First-principles data

Compound & Space group & Functional & Remark & Total magnetic moment per atom [Bohr magnetons per atom] \\
\hline
β-ThCl4 & - & DFT (r2SCAN) & - & 0.0 \\
BaCu & P63/mmc & rev-vdW-DF2 & - & 0.0 \\
AlCo2Si & Fm-3m & DFT (r2SCAN) & - & 0.3 \\
SnSc7PtBi7Sr16O48 & P-1 & r2SCANh & - & 0.0 \\
Al2Zn13Cs2 & P321 & r2SCAN+rVV10 & - & 0.0 \\
Zr2N & I41/amd & r2SCAN+rVV10 & - & 0.0 \\
IrHo & Pm-3m & DFT (r2SCAN) & 4f moments left out; the magnetic order is undecided & 0.0 \\
Ir4TaGe & Cmmm & DFT (r2SCAN) & - & 0.0 \\
kyanite (Al2SiO5) & - & hybrid DFT (HSE06) & - & 0.0 \\
InSb3Te6 & P21/m & HSE06+D3 & - & 0.0 \\
RuNiSbTe3 & P21 & DFT (r2SCAN) & - & 0.0 \\
Al2Mo3O12 & R-3c & DFT (r2SCAN) & - & 0.0 \\
Mn2Ge & P63/mmc & DFT (r2SCAN) & - & 0.0 \\
KSr4GdYAlB6O18 & P1 & DFT (r2SCAN) & the magnetic order is undecided & 0.2 \\
Co3Mn5B32 & P2/m & DFT (r2SCAN) & the magnetic order is undecided & 0.1 \\
Na5In2Ga3O10 & C2/m & r2SCAN+rVV10 & - & 0.0 \\
GaRu3As2 & Pnma & r2SCAN+rVV10 & - & 0.0 \\
LaP3N6 & Pa-3 & DFT (r2SCAN) & - & 0.0 \\
Ag3NbPo4 & P-43m & r2SCAN+rVV10 & - & 0.0 \\
Ga2Ni15FeSb2 & R-3m & DFT (r2SCAN) & - & 0.4 \\
anatase-type SnO2 & - & hybrid DFT (HSE06) & - & 0.0 \\
GeS & P-3c1 & optB86b-vdW & - & 0.0 \\
W3Sr5O14 & Aea2 & DFT (r2SCAN) & - & 0.0 \\
Ni2Fe3Si3 & P63/mcm & DFT (r2SCAN) & - & 0.0 \\